Task: estimate the r²SCAN+rVV10 result for the yttrium sulfide Y2S in No. 164.
Answer: net magnetic moment μ 0.00 μ_B/atom

Q: What does r²SCAN give for intermetallic Ti3NbMn2 in No. 123?
A: The net magnetic moment μ is 0.15 μ_B/atom.

Q: What does r²SCAN give for SrCo5P3 in Cmcm?
A: The net magnetic moment μ is 0.00 μ_B/atom.

Task: estimate the r²SCAN result for intermetallic VFeZn2 in No. 139.
Answer: net magnetic moment μ 0.24 μ_B/atom

Task: estimate the r²SCAN result for the copper platinum oxide Cu3PtO6 in No. 146.
Answer: net magnetic moment μ 0.00 μ_B/atom

Task: estimate the r²SCAN result for intermetallic Ba6PdAu in No. 163.
Answer: net magnetic moment μ 0.06 μ_B/atom

Q: What does r²SCAN+rVV10 give for Np2OBr8 in No. 71?
A: The net magnetic moment μ is 0.36 μ_B/atom.

Q: What does r²SCAN+rVV10 give for the cesium protactinium neptunium selenide Cs2PaNpSe6 in No. 225?
A: The net magnetic moment μ is 0.00 μ_B/atom.

Task: estimate the r²SCAN+rVV10 result for spinel Yb2CdSe4.
Answer: net magnetic moment μ 0.00 μ_B/atom

Task: estimate the r²SCAN result for CaAgMgF6 in P42nm.
Answer: net magnetic moment μ 0.00 μ_B/atom

Q: What does r²SCAN give for the yttrium iron arsenide YFe4As2 in No. 136?
A: The net magnetic moment μ is 1.51 μ_B/atom.

Q: What does r²SCAN+U give for the lithium copper manganese oxide Li4Cu3MnO8 in No. 166?
A: The net magnetic moment μ is 0.00 μ_B/atom.

Task: estimate the r²SCAN result for intermetallic Sc2CoPdGa4 in No. 38.
Answer: net magnetic moment μ 0.00 μ_B/atom

Task: estimate the r²SCAN result for the chromium phosphide Cr5P4 in No. 87.
Answer: net magnetic moment μ 0.00 μ_B/atom

Q: What does r²SCAN give for MnTi2S4 in C2/m?
A: The net magnetic moment μ is 0.43 μ_B/atom.

Task: estimate the r²SCAN result for Ba2InO4 in I4/mmm.
Answer: net magnetic moment μ 0.14 μ_B/atom

Q: What does r²SCAN give for Hf4FeAl in P4/mcc?
A: The net magnetic moment μ is 0.00 μ_B/atom.

Task: estimate the r²SCAN+rVV10 result for the potassium bismuth neptunium telluride K3Bi2NpTe6 in No. 12.
Answer: net magnetic moment μ 0.00 μ_B/atom

Q: What does r²SCAN+rVV10 give for the thallium neptunium sulfide Tl8NpS6 in No. 148?
A: The net magnetic moment μ is 0.00 μ_B/atom.

Q: What does r²SCAN give for NiAu5 in C2/m?
A: The net magnetic moment μ is 0.00 μ_B/atom.

Task: estimate the r²SCAN result for intermetallic La2Mn2Ni15 in No. 166.
Answer: net magnetic moment μ 0.78 μ_B/atom

Q: What does r²SCAN give for intermetallic FeNi12Al3 in No. 123?
A: The net magnetic moment μ is 0.50 μ_B/atom.

Q: What does r²SCAN give for In2Ti3Se6 in P-1?
A: The net magnetic moment μ is 0.00 μ_B/atom.

Q: What does r²SCAN give for intermetallic TaFe2Pt8 in No. 12?
A: The net magnetic moment μ is 0.73 μ_B/atom.